Computed values

tetragonal Au3Co3Sn2 (space group P-4m2) by PBEsol+DMFT -> largest long-lived d-shell local moment in the paramagnetic state 0.776 Bohr magnetons, max. d-shell μ_inst 1.557 Bohr magnetons, quasiparticle mass enhancement 1/Z 1.961
orthorhombic CoH5La (space group Immm), pressure: 2 GPa by PBEsol+DMFT -> largest long-lived d-shell local moment in the paramagnetic state 0.219 Bohr magnetons, max. d-shell μ_inst 1.310 Bohr magnetons, quasiparticle mass enhancement 1/Z 1.508
orthorhombic AgNi7 (space group Fmm2) by PBEsol+DMFT -> largest long-lived d-shell local moment in the paramagnetic state 0.378 Bohr magnetons, max. d-shell μ_inst 1.034 Bohr magnetons, quasiparticle mass enhancement 1/Z 2.497
orthorhombic ordered TiI2.5Br0.5 (space group Amm2), +2% (001) biaxial strain by PBEsol+DMFT -> largest long-lived d-shell local moment in the paramagnetic state 0.747 Bohr magnetons, max. d-shell μ_inst 1.554 Bohr magnetons, quasiparticle mass enhancement 1/Z 1.898